HSE06 run on wurtzite GaN in P63mc, Fe on Ga's site next to In on Ga's site, net spin 4 μB at charge +1 and 5 μB at charge 0 (remark: such values missed their lab check) finished: effective phonon energy at charge +1, +1/0 configuration coordinate = 39 meV, Franck–Condon shift d_FC in charge state 0, from the geometry of charge state +1 = 0.44 eV, electron–phonon coupling strength (Huang–Rhys factor) in charge state 0, from the geometry of charge state +1 = 7.8, effective phonon energy at charge 0, +1/0 configuration coordinate = 48 meV, PL FWHM (0 K, electron capture, initial charge +1) = 0.42 eV
HSE06 run on o-HfO2 in Pca2_1, substitutional La impurity at the Hf site, net spin moment: 1 μB for charge 0, 0 μB for charge -1 (remark: the same atoms are lower as another defect; such values missed their lab check) finished: effective phonon energy at charge 0, 0/-1 configuration coordinate = 28 meV, Franck–Condon shift d_FC in charge state -1, from the geometry of charge state 0 = 1.55 eV, electron–phonon coupling strength (Huang–Rhys factor) in charge state -1, from the geometry of charge state 0 = 44, effective phonon energy at charge -1, 0/-1 configuration coordinate = 31 meV, PL FWHM (0 K, electron capture, initial charge 0) = 0.63 eV
HSE06 run on β-Si3N4 in P63/m, B on Si's site next to C on Si's site, net spin 1 μB at charge 0 and 0 μB at charge -1, in a metastable form at charge 0 (remark: the pair isn't bound at some charges; such values missed their lab check) finished: effective phonon energy at charge 0, 0/-1 configuration coordinate = 59 meV, Franck–Condon shift d_FC in charge state -1, from the geometry of charge state 0 = 0.89 eV, electron–phonon coupling strength (Huang–Rhys factor) in charge state -1, from the geometry of charge state 0 = 11, effective phonon energy at charge -1, 0/-1 configuration coordinate = 71 meV, PL FWHM (0 K, electron capture, initial charge 0) = 0.66 eV
HISS run on c-Si, O at a substitutional site, net spin moment: 1 μB for charge +1, 0 μB for charge 0 (remark: it has rearranged away from the named sites; a lower electronic state was found; one vibration describes it poorly; such values missed their lab check) finished: effective phonon energy at charge +1, +1/0 configuration coordinate = 19 meV, electron–phonon coupling strength (Huang–Rhys factor) in charge state 0, from the geometry of charge state +1 = 28, effective phonon energy at charge 0, +1/0 configuration coordinate = 13 meV, PL FWHM (0 K, electron capture, initial charge +1) = 0.11 eV